Simulation summary

r2SCAN predicts that an In-on-B substitution in tantalum diboride (P6/mmm, #191) has a q_Bader(In) of -0.39 e, a local magnetic moment on In of 0 μB, a relaxation volume of 19.8 Å³, a shortest indium-boron distance of 2.08 Å and a shortest indium-tantalum distance of 2.64 Å.
r²SCAN on r²SCAN+rVV10 geometries gives a surface In atom (bonded to 3 P, and to O of the adsorbate; 0.5 Å below the adsorbate-free surface's top heavy atom) beside intact adsorbed iPrOH on bare InP(110) (coverage 0.68 per nm²) a net Bader charge of the indium atom in the ground state of 1.02 e and a final-state partial charge on In from Bader analysis, including the charge of the core hole of 1.20 e.
r2SCAN predicts that interstitial In (Inᵢ) diffusion in Ta₄N₃ (I4/mmm, #139) (vacancy-ordered B1 superstructure) has a Bader atomic charge of indium in the transition-state configuration of -0.44 e, a transition-state indium magnetic moment of 0 μB, a relaxation volume at the saddle point of 28.2 Å³, a minimum In-Ta distance at the transition state of 2.35 Å and a minimum In-N distance at the transition state of 2.67 Å.
r²SCAN on r²SCAN+rVV10 geometries predicts that a surface In atom (bonded to 5 O, and to O of the adsorbate; 1.0 Å below the adsorbate-free surface's top heavy atom; one of 3 alike) beside reacted H2O2 (split into HO2 (on In) and H (on O)) on bare (111) surface of cubic bixbyite In₂O₃ (surface coverage 0.56 nm⁻²) (remark: other products may be lower) has a net Bader charge of the indium atom in the ground state of 1.94 e, a final-state partial charge on In from Bader analysis, including the charge of the core hole of 2.35 e and a peak-to-peak variation of the initial-state indium 3d5/2 shift among like atoms of 0.23 eV.
r2SCAN gives an additional atom of indium in tantalum hemicarbide (P-3m1, #164) (C-site kick-out, with the displaced C kept in the cell) a q_Bader(In) of -0.44 e, a local magnetic moment on In of 0 μB, a relaxation volume of 21.8 Å³, a shortest indium-tantalum distance of 2.47 Å and a shortest indium-carbon distance of 2.65 Å.
r²SCAN on r²SCAN+rVV10 geometries predicts that a surface In atom (bonded to 3 As, and to O of the adsorbate; 0.6 Å below the adsorbate-free surface's top heavy atom; one of 2 alike) beside the adsorbed product of the step MoO2Cl2 → MoO2Cl* + Cl* on clean InAs(110) (surface coverage 0.64 nm⁻²) (remark: the product may have lower forms) has a net Bader charge of the indium atom in the ground state of 0.86 e and a final-state partial charge on In from Bader analysis, including the charge of the core hole of 0.97 e.
r2SCAN gives a defect pair of a H interstitial and an In-on-Ga substitution in beta-gallia (charge +1, on the Ga site with 6 O at 1.94 to 2.07 Å, atom: In with 6 O at 2.06 to 2.26 Å, part of the defect) a net Bader charge on In in the ground state of 1.98 e.
r2SCAN predicts that an In atom inserted into amorphous Zr₂Al₂O₇ (charge state +3, ground-state site in each structural model, averaged over models) (remark: a learned potential made the glass) has a net atomic charge of In from Bader analysis of 1.98 e and a net spin magnetization of 0.0 μB.